Computed values

rev-vdW-DF2 run on the reaction Rh(acac)2* + O* → Rh(CH3C(O)CHC(CH2)O)(acac)* + OH* on Rh(111), acac: acetylacetonate (remark: this method puts whole depositions too far uphill) finished: ΔE of reaction with adsorbates at infinite separation = -0.13 eV
rev-vdW-DF2 run on the reaction Ti(CH3)2* → Ti(CH3)* + CH3* on N/Ti-terminated TiN(100) (remark: this method missed its lab check) finished: forward barrier Ea,fwd, referenced to the adsorbed reactant = 1.59 eV
RPBE//rev-vdW-DF2 run on Rh-Zn compound RhZn in Pm-3m, #221 (remark: not checked against measurements) finished: enthalpy of formation at 298 K (harmonic approximation) = -0.363 eV/atom
r2SCAN-D4//PBE0-D3(BJ) run on gas-phase reaction ScCp3 + NH3 → ScCp2(NH2) + CpH (remark: not checked against measurements; the saddle lies below the separated products; the barrier from the reactants' complex may be much higher) finished: one-step barrier height in enthalpy at 298 K with respect to the free reactants = 10.7 kJ mol⁻¹
scalar-relativistic r2SCAN run on He–Xe pair (neutral atoms, isolated), lowest electronic state found, positive when Xe carries the partial positive charge finished: dipole moment with the atoms 0.1 Å apart = -0.03 D, dipole moment with the atoms 0.125 Å apart = 0.11 D, dipole moment with the atoms 0.15 Å apart = 0.63 D, dipole moment with the atoms 0.2 Å apart = 1.68 D, dipole moment with the atoms 0.25 Å apart = 0.41 D, dipole moment with the atoms 0.3 Å apart = 0.32 D
rev-vdW-DF2 run on HN(CH3)2 adsorbed on Si-terminated Mo5Si3(110) finished: shortest N-Mo distance (adsorbate N, surface Mo) = 2.37 angstrom, C-N bond length of the adsorbed species = 1.48 angstrom
r2SCAN ΔSCF on r2SCAN+rVV10 geometries run on bare NiAl(110), surface Ni atom (bonded to 6 Al and 3 Ni, and to N of the adsorbate; level with the adsorbate-free surface's top heavy atom) beside intact adsorbed benzotriazole, coverage 1.08 per nm² (remark: its lab check passed, but had no case like this) finished: Ni 2p3/2 BE (vs. EF, one-point calibration to experiment) = 852.85 eV, XPS chemical shift of Ni 2p3/2 from the substrate component = -0.02 eV, initial-state Ni 2p3/2 chemical shift referenced to the substrate signal = 0.15 eV, final-state component of the Ni 2p3/2 CLS (referenced to the substrate line) = -0.17 eV
GGA-PBEsol run on La-Ni-In compound LaNiIn4 in Cmcm, #63, relaxed using the r2SCAN functional, a the shortest axis and b the longest finished: a-axis ρ₀λ figure of merit in the constant-mean-free-path approximation = 15.7 ×10⁻¹⁶ Ω m², resistivity–mean free path product for transport along b, constant-λ approximation = 28.7 ×10⁻¹⁶ Ω m², ρ₀λ product along c (constant mean free path approximation) = 17.4 ×10⁻¹⁶ Ω m², resistivity scaling figure of merit ρλ (constant-λ approximation, from orientation-averaged σ) = 19.2 ×10⁻¹⁶ Ω m²
r²SCAN run on reduced-density amorphous InGaZnO4 (ρ = 4.75 g cm⁻³), O atom (bonded to 1 In, 1 Ga and 2 Zn; 3.41 Å from the defect) at interstitial H (charge +1; as a hydroxyl; nearest metals Zn at 2.4 Å, Ga at 2.5 Å, Zn at 2.7 Å, Zn at 3.3 Å and Zn at 3.3 Å) (remark: not checked against measurements; a learned potential made the glass; includes a lasting rearrangement of the glass; without the cell's charged background, about 0.2 eV higher per unit of positive charge; with the core hole its sign may differ) finished: initial-state O 1s core-level binding energy shift relative to the O average in the defect-free film = 0.07 eV, O 1s binding energy shift without final-state effects, relative to the same atom in the absence of the defect = 0.20 eV
PBE0-D3(BJ)//ωB97X-D3(BJ) run on gas-phase EI fragmentation FeOCl2 + e⁻ → [FeCl2]⁺ + O + 2e⁻ (remark: not checked against measurements; the double hybrid and the other functionals disagree) finished: thermochemical onset at 0 K = 12.18 eV
B3LYP-D4/C-PCM run on cleavage of the Si–O bond in the Sn silicate model cluster Si(OH)3-OSn(OH)3 by aqueous H3PO4, 3 additional explicit H₂O, etchant at 1 mol L⁻¹, associative reaction path (remark: this method missed its lab check; the metal has fewer neighbors than in many solids, so may react far more easily than its film; the metal may hold too few waters; forms with a further bridge, which can be much lower, were left out) finished: free-energy increase ΔG at 25 °C between the two states identified by ωB97M-V as setting the barrier = 60.3 kJ mol⁻¹
CCSD(T)//PBE0-D3(BJ) run on gas-phase reaction Zn(acac)2(CO) → Zn(acac)2 + CO, acac: acetylacetonato (remark: not checked against measurements; a ligand is only loosely held) finished: DH_298 (bond dissociation enthalpy) = 7.7 kJ mol⁻¹
LAK with a full core hole on r2SCAN geometries run on amorphous InGaO_x (In/Ga = 3/1), O atom (neighbours Ga at 1.91 Å (which has 5 O), Ga at 1.93 Å (5 O), In at 2.13 Å (5 O); 3.03 Å from the defect) at an O vacancy (charge 0; the missing O was bonded to 1 In and 2 Ga; nearest metals Ga at 2.0 Å, In at 2.0 Å, Ga at 2.7 Å, Ga at 3.2 Å and In at 3.5 Å), broadened by 1 eV, energy scale aligned to the experimental peak of ZnO (remark: not checked against measurements; a learned potential made the glass) finished: oxygen K-edge photoabsorption cross section at peak 1 of 3 = 1.15 Mb, O K-edge XANES peak height (absolute cross section, 2nd of 3 peaks) = 0.68 Mb, σ_peak (O K-edge XAS, peak 3 of 3) = 0.47 Mb
CCSD(T)//ωB97X-D3(BJ) run on the gas-phase dissociation CCl2BrI → CCl2Br + I (remark: not checked against measurements) finished: D_0 = 1.64 eV
RPBE run on fcc Au(111) / bcc Mo(110) junction, bottom-to-top order, commensurate at 14:15 surface unit cells, ≤1% strain, close-packed directions aligned (remark: the same calculation in r2SCAN missed its lab check; an idealized interface) finished: Wad of the Au/Mo interface with Au below = 2.46 J m-2
B3LYP-D4/C-PCM with no outer waters run on [Ru(NH2OH)3(H2O)3]3+ in water, octahedral, doublet, ligand bound by 2 O on N and 1 amine N, protonated at O on N and amine N ×2; ligand, in any protonation state: hydroxylamine finished: largest harmonic vibrational wave number ν̃ = 3800 1/cm
optB88-vdW//rev-vdW-DF2 run on dissociation of adsorbed HCHO into HCO* and H* on Si-terminated C54 TiSi2(111) (remark: not checked against measurements) finished: ΔE of reaction with adsorbates at infinite separation = 0.24 eV
rev-vdW-DF2 run on S at a subsurface interstitial site of the Ni/Si-terminated NiSi(111) surface, axes b < a < c, 1.3 S atoms/nm², most stable site 2.15 to 4.3 Å deep (remark: a host atom moved far off its site; metastable, as a structure with a displaced host atom lies over 1 eV lower) finished: maximum relaxation distance of any host atom = 1.37 angstrom, lattice distortion energy of the host = 3.71 eV
ωB97M-V//r2SCAN+rVV10 with a CCSD(T) cluster correction run on α-cristobalite SiO2(101) with 4.9 single silanols per nm², reaction O-SiH2I* + H2O → O-SiH2(OH)* + HI (co-reactant's ligand exchange; following O-H* + SiH2I2 → O-SiH2I* + HI; the grafted Si is bonded to one O of the surface), 1.63 nm² cell (remark: r2SCAN+rVV10 missed its lab check on barriers; the saddle covers only part of the step) finished: activation energy with respect to the adsorbed reactant = 0.68 eV, relative energy of the transition state (zero = separated reactants) = 0.02 eV, reverse activation barrier with an intermediate as starting state = 0.70 eV
r2SCAN+rVV10 run on Ru5 cluster adsorbed on monolayer WSe2, most stable structure that is 3D or stands on the surface finished: minimum Ru-Ru interatomic distance in the cluster = 2.27 angstrom, shortest distance to a surface Se atom = 2.33 angstrom, net atomic charge summed over the cluster, Bader method = 0.37 e, μ_spin(cluster), Hirshfeld = 1.9 μB, cluster/support interaction energy with the isolated cluster kept at its adsorbed geometry (positive for attraction) = 4.21 eV
HSE06 on r2SCAN geometries run on amorphous 1:3:2 indium-gallium-zinc oxide, O atom (bonded to 2 Ga and 1 Zn at 1.85 to 1.92 Å) (the 3rd highest in coupling of 3 such), defect-free quenched configuration #7 (remark: such values missed their lab check; a learned potential made the glass) finished: C_Q(¹⁷O) = 4.10 MHz
r²SCAN run on cubic diamond (carbon), Ag(i) finished: d_min(Ag–C), q = +1 = 1.76 angstrom, d_min(Ag–C), q = 0 = 1.81 angstrom, d_min(Ag–C), q = -1 = 1.80 angstrom
LAK on r2SCAN geometries run on amorphous 1:4:1 indium-gallium-zinc oxide, O atom (bonded to 1 In and 2 Ga; to 1 In, 2 Ga and 1 Zn without the defect; 3.45 Å from the defect) at interstitial H (charge -1; as a hydroxyl; nearest metals Ga at 2.4 Å, In at 2.4 Å, Ga at 2.6 Å, Ga at 2.7 Å and Ga at 3.3 Å) (remark: such values missed their lab check; a learned potential made the glass; metals trap two of the electrons, and in HSE06 such forms are almost never as stable as charge +1; includes a lasting rearrangement of the glass) finished: C_Q(¹⁷O) = 5.32 MHz
B3LYP-D4/C-PCM with 12 explicit outer waters run on [RuF5(H2O)]²⁻(aq), spin-1/2 octahedral complex finished: mean distance from ruthenium to the coordinated fluorine atoms = 2.013 angstrom, mean Ru–O(water) bond distance = 2.098 angstrom, H-bond count with outer waters (solute as donor) = 2, number of hydrogen bonds accepted from outer-sphere water molecules = 9
a collision-limit estimate on CCSD(T)//PBE0-D3(BJ) run on the gas-phase reaction ZnEtCl → ZnCl + Et (remark: not checked against measurements) finished: log10 of an upper bound on the high-pressure rate constant in s⁻¹ at 200 °C = -14.9, log10 of an upper bound on the high-pressure rate constant in s⁻¹ at 300 °C = -9.1, log10 of an upper bound on the high-pressure rate constant in s⁻¹ at 400 °C = -4.9
HSE06 (partly with r2SCAN force constants) + T-matrix and Boltzmann transport run on GaP (gallium phosphide), P vacancy, +1 charge state, 1 × 10²⁰ defects per cm³, excluding phonon scattering by free carriers (remark: the same calculation in r2SCAN missed its lab check on dopants that give free carriers; the defect's scattering is probably a little low; a lower structure may have been missed; this charge state may not be the stable one; rough, as an atom is too loosely held to be harmonic) finished: phononic thermal conductivity kph at 200 K = 32.8 W m⁻¹ K⁻¹, phononic thermal conductivity kph at 400 K = 20.3 W m⁻¹ K⁻¹, phononic thermal conductivity kph at 600 K = 15.3 W m⁻¹ K⁻¹
r2SCAN+rVV10 run on pristine Mo(110), C atom (bonded to H, O and C, and to 2 Mo of the surface) of intact adsorbed MeCHO, adsorbed at a surface density of 0.89 × 10¹⁴ per cm² finished: interatomic distance between bonded C and H atoms = 1.16 angstrom, interatomic distance between bonded C and O atoms = 1.43 angstrom, interatomic distance between bonded C atoms = 1.52 angstrom, closest C–Mo contact distance to the surface = 2.32 angstrom, largest C(adsorbate)–Mo(surface) bond distance = 2.47 angstrom, height relative to the topmost heavy atom of the surface before adsorption = 1.8 angstrom
ωB97M(2)//PBE0-D3(BJ) run on gas-phase reaction cyclo[C(CH2CH3)(SiI3)CHCHCHCH] → cyclo[C(CH2CH3)(SiI2)CHCHCHCH] + I (remark: not checked against measurements) finished: 298 K enthalpy of reaction = 295.7 kJ mol⁻¹
PW6B95-D3(BJ) on a saddle from the learned potential OrbMol-v2 run on bimolecular gas-phase abstraction step O + SiH3N(CH3)2 → SiH2N(CH3)2 + OH (remark: not checked against measurements; DFT didn't confirm this saddle) finished: transition-state electronic energy relative to the separated reactants (triplet path) = -22.3 kJ/mol
r2SCAN+rVV10 with PBEsol's Born charges and ε∞ run on perovskite-type SrTiO3/CaZrO3 superlattice with (111) interfaces, 3 and 1 cation planes in turn, stress-free, space group R3, pseudocubic axes a ≤ b ≤ c, single domain at 0 K and fixed strain (remark: this method missed its lab check; the cell is polar, so this may be a frozen ferroelectric's response; omits the quantum motion that keeps real SrTiO3 non-polar) finished: out-of-plane dielectric constant between fields of ±1 MV/cm = 69.2, polarization induced by 1 MV/cm (normal to the layers, in the stiffer sense) = 5.15 μC/cm², energy density stored at 1 MV/cm (normal to the layers, in the stiffer sense) = 2.48 J/cm³, polarization induced by 1 MV/cm (normal to the layers, in the softer sense) = 6.93 μC/cm², energy density stored at 1 MV/cm (normal to the layers, in the softer sense) = 3.67 J/cm³
r2SCAN ΔSCF on r2SCAN+rVV10 geometries run on amorphous HfO2 with 6.7 OH per nm², C atom (bonded to 3 H and C) of intact adsorbed acetic acid, coverage 0.84 per nm² (remark: its lab check passed, but had no case like this; one small patch, and a learned potential made the glass) finished: C 1s XPS peak position on a binding-energy scale zeroed at the adsorbate-free surface's vacuum level and calibrated with one measured line = 290.70 eV
r2SCAN+rVV10 run on MeSO3H adsorbed on bare θ-TaN(0001), ending in Ta, molecular adsorbate, areal density 1.12 nm⁻² (remark: the surface is metastable, as it has a lower form; at best metastable, as a reacted form is lower in r2SCAN+rVV10) finished: E_def,surf = 0.16 eV, adsorbate distortion energy = 0.60 eV, interaction energy between the distorted adsorbate and distorted surface = -2.11 eV, nonlocal correlation contribution to the adsorption energy (dispersion) = -0.36 eV